Calculated properties

Crystal & Case & Method & Remark & Dissociation energy at 0 K [eV] \\
\hline
the gas-phase dissociation WCl3(OH)⁺ → WCl3 + OH⁺ & - & ωB97M-V//ωB97X-D3(BJ) & not checked against measurements & 9.36 \\
gas-phase dissociation GeMe3Cl⁻ (in loosely held pieces) → GeMe3 + Cl⁻ & - & ωB97M-V//ωB97X-D3(BJ) & not checked against measurements; the ion is at best metastable; a dipole-bound anion wouldn't show in this basis & 0.50 \\
gas-phase dissociation BMe3(NCMe)⁺ → BMe2(NCMe) + CH3⁺ & NCMe: acetonitrile & ωB97M-V//ωB97X-D3(BJ) & not checked against measurements & 4.29 \\
fragmentation of gaseous SiHF$_{2}$Br⁺ to SiF$_{2}$Br⁺ and a neutral H atom & - & ωB97M-V//ωB97X-D3(BJ) & not checked against measurements & 1.29 \\
the gas-phase dissociation VOF⁺ → VF + O⁺ & - & ωB97M-V//ωB97X-D3(BJ) & not checked against measurements & 11.19 \\
NH$_{2}$⁺ formation by elimination of neutral BCl(NH$_{2}$) from gas-phase BCl(NH$_{2}$)$_{2}$⁺ & - & ωB97M-V//ωB97X-D3(BJ) & not checked against measurements & 7.07 \\
the gas-phase dissociation GeFBr2⁻ → GeBr2⁻ + F & - & ωB97M-V//ωB97X-D3(BJ) & not checked against measurements & 5.48 \\
gas-phase dissociation SiMe2Ph⁻ → SiMe2⁻ + Ph & - & ωB97M-V//ωB97X-D3(BJ) & not checked against measurements & 3.96 \\
the gas-phase dissociation As(NMe2)⁺ → As⁺ + NMe2 & - & ωB97M-V//ωB97X-D3(BJ) & not checked against measurements; an atom's spin-orbit lowering may be too small & 4.99 \\
the gas-phase dissociation GeH2(C2H4)⁻ (rearranged) → GeH(C2H4) + H⁻ & - & ωB97M-V//ωB97X-D3(BJ) & not checked against measurements & 2.47 \\
gas-phase dissociation Ru(CO)3(NMe3)⁺ → Ru(CO)2(NMe3) + CO⁺ & - & ωB97M-V//ωB97X-D3(BJ) & not checked against measurements & 9.43 \\
gas-phase dissociation SnH3(SMe)⁺ → SnH2(SMe) + H⁺ & - & ωB97M-V//ωB97X-D3(BJ) & not checked against measurements & 7.98 \\
the gas-phase dissociation InBr3(CO)⁻ (in loosely held pieces) → InBr2(CO) + Br⁻ & - & ωB97M-V//ωB97X-D3(BJ) & not checked against measurements & 2.23 \\
gas-phase dissociation GaMeI⁺ → GaI⁺ + CH3 & - & ωB97M-V//ωB97X-D3(BJ) & not checked against measurements & 3.28 \\
fragmentation of gaseous TeF$_{6}$⁺ to TeF$_{5}$⁺ and a neutral F atom & - & ωB97M-V//ωB97X-D3(BJ) & not checked against measurements & 0.40 \\
gas-phase dissociation GaH3(PMe3)⁺ (in loosely held pieces) → GaH2(PMe3) + H⁺ & - & ωB97M-V//ωB97X-D3(BJ) & not checked against measurements & 9.36 \\